DFT results

When Ca11Bi2O11 (C2/m, No. 12) is calculated with rev-vdW-DF2, the E_f is -2.9 eV atom⁻¹.
We ran r2SCAN on Y2O2Te (C2/c, No. 15) and found that its E_f is -3.3 eV atom⁻¹.